Crystal & Symmetry & Case & Theory & Remark & Surface energy per unit area [J/m²] \\
\hline
GeSi3C3Sn & P3m1 & (11-20) surface, 8.4 Å film & r²SCAN & doubtful: it includes the strain energy of another functional's geometry & 0.95 \\